Computed values

Mg4NiO4(OH)2 (P-3) by r2SCAN+U+rVV10 → ΔHf -2.32 eV per atom
ZrTiW4 (F-43m) by DFT (r2SCAN) → ΔHf -0.04 eV per atom